At the r2SCAN+D3(BJ) level, C16H24Cl4CuN2 (#5) (remark: doubtful) shows a hole mass (harmonic mean over directions) of 7.647 m_e.

According to GGA-PBEsol, ScAgSe2 (#156) has a volume of 22.9 Å³/atom.